DFT results

Calculations on P replacing Se (P_Se) in W2S3Se (space group No. 156) (substituted fraction x = 1/4) with PET-OMat-S+D3(BJ) (machine-learned potential) yield a substitution energy of 0.8 eV.
With DFT (PBEsol), we obtain for Sn replacing Sb (Sn_Sb) in Th2SbN2 (space group No. 139) (biaxial ε∥ = -2% on (001), doping level 1/5) a substitution energy of 0.7 eV.
Calculations on In replacing Sn (In_Sn) in SnGeSe4 (space group No. 82) (substituted fraction x = 1/5) with DFT (PBE) yield a substitution energy of 0.5 eV.
Calculations on Ge substituting for As (site 1 of 2) in Ga2PAs (space group R3m) (1 in 8) with DFT (PBE) (remark: doubtful: it includes the strain energy of another functional's geometry) yield a substitution energy of 1.2 eV.
Calculations on W replacing Ti (W_Ti) (site 2 of 2) in HfTi3N4 (space group No. 166) (substituted fraction x = 1/12) with DFT (PBE) yield a substitution energy of 3.4 eV.
With rev-vdW-DF2, we obtain for Bi replacing Sn (Bi_Sn) in tetragonal SnO (substituted fraction x = 1/16) a substitution energy of 1.4 eV.
With PET-MAD-S 1.6 (machine-learned potential), we obtain for P replacing Si (P_Si) (site 1 of 3) in SnGe6Si3 (space group No. 8) (substituted fraction x = 1/9) a substitution energy of 0.4 eV.
With r²SCAN+D3(BJ), we obtain for Pd substituting for Ti in HfTiO4 (space group I-4m2) (1 in 5) a substitution energy of 9.6 eV.